DFT results

rev-vdW-DF2//r²SCAN+rVV10 predicts that the reaction [C4H9S]* + ZrCp(NMe2)3 → NMe2* + [C4H9S]Zr(C5H5)(NMe2)2 (ZrCp(NMe2)3 = (cyclopentadienyl)tris(dimethylamido)zirconium) at a full inhibitor layer of butanethiol (bound by BuSH + OH* → C4H9S* + H2O; 3.3 per nm²), less one molecule per cell, on a-HfO2 with a surface OH coverage of 6.7 per nm² (lateral cell area: 1.19 nm²) (remark: not checked against measurements; in the adsorbed product the ligand only bridges to the surface; one patch of a glass that a learned potential made) has an energy of the adsorbed products relative to the separated reactants of -0.22 eV.